compound, space group, system, functional, calculated energy gap [eV], measured
TiAs2O6Cl2, "P-3, trigonal", -, evGW0@PBEsol, 6.54, -
Ga4P3As, "P3m1, trigonal", "(11-20) plane strained biaxially by +1%, remaining dimensions unchanged", HSE06, 1.77, "GaP0.75As0.25 (alloy, F-43m): band gap 2.12 eV (300 K, indirect, single-crystal epitaxial film, optical measurement)"
VInO4, "I4_1/amd, tetragonal", -, DD-r2SCANH, 5.03, -
Mg3BN3, P63/mmc, +1.5% uniaxial strain along [1-100], r2SCAN, 1.72, -
VP2, "C2/m, monoclinic", +1.6% axial strain along [001] at fixed cross-section, HSE06, 0.00, -
AsFCl2, "Cm, monoclinic", -, rVV10, 3.40, -
InNbO4, P2/c, -, HSE06, 4.87, -
Tl2HgClF, "I-4m2, tetragonal", -, WC, 1.73, -